Computed values

Sr2CuO2Cl2 in I4/mmm, no. 139, S_Cl, site fraction 1/10 by DFT (r2SCAN) -> density of states within about 0.4 eV of the Fermi level 0.155 states/eV per atom